According to hybrid DFT (HSE06), ScZrW4 [F-43m] (-0.75% biaxial strain in the (111) plane) (remark: without LO-TO splitting) has a top optical phonon of 257 cm-1. According to DFT (PBEsol), PtAl7 [#12] has an elastic Debye temperature of 396.9 K.